We ran r²SCAN on amorphous SiO2/HfO2 with an oxide layer of 75% W and 25% Ta (remark: a learned potential made the glass) and found that its ΔV_th is -0.167 V, its additional thickness is 4.13 Å and its per-cation energy referenced to the corresponding crystalline oxide is 0.168 eV.
When amorphous SiO2/HfO2 with an oxide layer of 50% Cs and 50% Na is calculated with r²SCAN (remark: a learned potential made the glass), the ΔV_th is -2.33 V, the additional thickness is 2.77 Å and the per-cation energy referenced to the corresponding crystalline oxide is -1.46 eV.
We ran r²SCAN on a-SiO2/TeO_x/a-HfO2 (remark: a learned potential made the glass) and found that its ΔV_th is -0.907 V, its additional thickness is 3.68 Å and its per-cation energy referenced to the corresponding crystalline oxide is -0.143 eV.
When an amorphous SiO2/HfO2 gate stack with 75% Dy–25% Al oxide dipole layer is calculated with r²SCAN (remark: a learned potential made the glass), the ΔV_th is -0.287 V, the additional thickness is 2.37 Å and the per-cation energy referenced to the corresponding crystalline oxide is 0.004 eV.